{"compound": "InGaZnO4 (R3m) with Te on 11.1% of the Ga sites (1.4×10²¹ cm⁻³)", "system": "crystal with Ga and Zn in separate layers, periodic array of neutral dopants, at the undoped r2SCAN lattice, site symmetry m, no spin-orbit coupling", "method": "HSE06 on r²SCAN geometries", "remark": "not checked against measurements; another form is close in energy, and other methods may prefer it", "calculated band centre of the majority-spin Te p impurity band in the band gap above the VBM [eV]": 2.04, "calculated majority-spin Te p in-gap band minimum relative to the VBM [eV]": 2.03, "calculated highest energy of the majority-spin Te p-like gap state above the top of the valence band [eV]": 2.06, "occupied fraction of the majority-spin Te p-derived defect level in the energy gap [%]": 100, "share on Te of the majority-spin Te p level in the gap [%]": 53}